Computed values

r²SCAN+rVV10 predicts that Pd in an interstitial position in rhombohedral Bi2Se3 [No. 166] has a dNN(Pd–Se) at q = +1 of 2.67 Å and a dNN(Pd–Se) at q = 0 of 2.56 Å.